As4Cd2GeSn (101) in I-4 (terminated by Cd over As and Cd) was studied in r²SCAN+rVV10, where its E_vac − E_F equals 3.28 eV. The point defect Mg_La in Ca2LaNbO6 in Pc was studied in r²SCAN with HSE06 band edges, where its acceptor ionization energy (0/−) equals 1.10 eV and its (0/−) level's depth below the conduction band minimum equals 4.00 eV.